r²SCAN gives IrMoNb2 [P4/mmm] a nearest-neighbour Nb–Mo distance of 2.76 Å and a nearest-neighbour Nb–Ir distance of 2.79 Å.

r²SCAN gives CsO7ScV2 [C2] a nearest-neighbour V–O distance of 1.67 Å, a nearest-neighbour Sc–O distance of 2.08 Å and a nearest-neighbour Cs–O distance of 3.13 Å.

r²SCAN predicts that Ti2VGa2 [P4/mbm] has a d_NN(Ga–Ga) of 2.47 Å, a nearest-neighbour Ti–Ga distance of 2.57 Å and a nearest-neighbour V–Ga distance of 2.66 Å.

r²SCAN gives CoFe3W2 [P6_3/mmc] a d_NN(Fe–Fe) of 2.34 Å, a nearest-neighbour Fe–Co distance of 2.39 Å and a nearest-neighbour W–Fe distance of 2.74 Å.

r²SCAN predicts that Co5NiTe8 [F-43m] has a nearest-neighbour Ni–Te distance of 2.47 Å and a nearest-neighbour Co–Te distance of 2.48 Å.

r²SCAN gives As4Ca2IrNi3 [P-4m2] a nearest-neighbour Ni–As distance of 2.32 Å, a nearest-neighbour Ir–As distance of 2.48 Å and a nearest-neighbour Ca–As distance of 3.11 Å.

r²SCAN predicts that Ag2Au2InMgSc2 [P-4m2] has a nearest-neighbour Mg–Au distance of 2.85 Å, a nearest-neighbour Sc–Au distance of 2.85 Å, a nearest-neighbour Sc–Ag distance of 2.88 Å and a nearest-neighbour Ag–In distance of 2.93 Å.

r2SCAN+rVV10 gives BiCa2GaP [P2_1/m] a nearest-neighbour Ga–P distance of 2.29 Å, a nearest-neighbour Ga–Bi distance of 2.75 Å and a nearest-neighbour Ca–P distance of 2.79 Å.